Computed values

compound & symmetry & system & method & remark & result \\
\hline
AgCu7O4 & C2/m & - & AM05 & - & hole effective mass (harmonic mean over directions) 0.713 m_e \\
AlB$_2$In$_2$N$_5$ & R3m & - & LAK & doubtful & hole effective mass (harmonic mean over directions) 0.631 m_e \\
AsGe$_2$P$_2$SbZn$_2$ & P1 & - & DFT (r2SCAN) & - & hole effective mass (harmonic mean over directions) 0.140 m_e \\
C$_4$Cl$_4$S$_3$ & P$\bar{1}$ & - & r2SCAN+D3(BJ) & doubtful & hole effective mass (harmonic mean over directions) 3.825 m_e \\
C20H16Br2 & P-1 & at 1.5 GPa & r2SCAN+D4 & doubtful & hole effective mass (harmonic mean over directions) 3.238 m_e \\
BeMnO2 & I-42d & - & mBJ & not the ground state; doubtful & hole effective mass (harmonic mean over directions) 3.363 m_e \\
Au$_4$Cs$_6$KP$_4$Rb & Cm & - & DFT-PBEsol & - & hole effective mass (harmonic mean over directions) 1.085 m_e \\
YLa2O4Cl & P4/mmm & - & HSE12s & doubtful & hole effective mass (harmonic mean over directions) 1.776 m_e \\
LiLuS$_2$ & R$\bar{3}$m & (0001) biaxial strain, ε$_∥$ = -4.5%, ε$_⊥$ = 0 & DFT-PBEsol & - & hole effective mass (harmonic mean over directions) 0.487 m_e; elastic strain energy 41.80 meV per atom; average in-plane stress (tensile positive) -8.741 GPa \\
HgMg$_3$S$_7$Zn$_3$ & R3m & - & DFT (r2SCAN) & - & hole effective mass (harmonic mean over directions) 0.585 m_e \\
CaLa$_2$Nb$_2$O$_9$ & I4/mmm & - & rMS-RPBEl & doubtful & hole effective mass (harmonic mean over directions) 2.609 m_e \\
MoSSe$_3$W & P2$_1$/m & - & rev-vdW-DF2 & - & hole effective mass (harmonic mean over directions) 0.941 m_e \\